Simulation summary

[GGA-PBEsol] Nb2CS2, Sb substituting for S in a sheet, 25% Sb (remark: doubtful): work function Φ = 5.59 eV